First-principles data

[TM] Au₂In₂Bi in P3m1, trigonal: calculated Eg = 0.0 eV